[r2SCAN+U] Ni4O(PO4)2 (P21/c, no. 14): shortest P–O distance = 1.52 angstrom, shortest Ni–O distance = 1.91 angstrom
[r2SCAN meta-GGA] Hf5ZrRu6 (Cmmm): shortest Hf–Ru distance = 2.79 angstrom, shortest Zr–Ru distance = 2.81 angstrom